DFT results

With LDA, we obtain for monoclinic ScInO3(100) (C2/m) (d_slab = 11.5 Å) a VBM depth below vacuum of 6.51 eV.